Calculated properties

Within PET-OMAD-S+D3(BJ) (machine-learned potential), a (100)-oriented surface of HfO2 in Pmn21, #31 (5.1 Å film) is found to have a γ_surf of 2.44 J/m^2.
Within DFT (PBEsol), a (100)-oriented surface of NbWMo3 in I4mm, #107 (11.1 Å film) is found to have a γ_surf of 3.71 J/m^2.
A (10-10)-oriented surface of IrCu3 in P63/mmc, #194 (4.5 Å film) was studied in r2SCAN meta-GGA, where its γ_surf equals 1.65 J/m^2.
A (100)-oriented surface of BaRh2GaAs in I4mm, #107 (6.3 Å film) was studied in SevenNet-0 (machine-learned potential), where its γ_surf equals 0.89 J/m^2.
Within DFT-LDA, a (100)-oriented surface of Ba2InO4 in I4/mmm, #139 (10.5 Å film) is found to have a γ_surf of 0.97 J/m^2.
A (11-20)-oriented surface of Mg4IrPdIn2 in P-6m2, #187 (6.9 Å film) was studied in MACE-MPA-0 (machine-learned potential), where its γ_surf equals 0.85 J/m^2.
Within HSE06 hybrid DFT, a (010)-oriented surface of ZrPtGe in Pnma, #62 (7.9 Å film) (remark: doubtful: it includes the strain energy of another functional's geometry) is found to have a γ_surf of 2.25 J/m^2.
Within DFT-LDA, a (010)-oriented surface of KAsF6 in C2/m, #12 (15.4 Å film) (remark: doubtful: it includes the strain energy of another functional's geometry) is found to have a γ_surf of 0.14 J/m^2.